DFT results

tetragonal Hf2WNi [P4/mmm, no. 123] by PBEsol -> density of electronic states g(E) within roughly 0.2 eV on either side of the Fermi level 0.844 states/eV per atom, mean carrier speed at the Fermi energy 3.962 10⁵ m/s, G_H 59.65 GPa, Hill-averaged Young's modulus 160.4 GPa, C11 246.4 GPa, C12 155.7 GPa
tetragonal NiAu2In [P4/mmm, no. 123], at the lattice parameters of PdAu2In by HSE06 -> density of electronic states g(E) within roughly 0.2 eV on either side of the Fermi level 0.303 states/eV per atom, spin polarisation in the vicinity of the Fermi level 9.51 %, maximum local spin moment 0.404 Bohr magnetons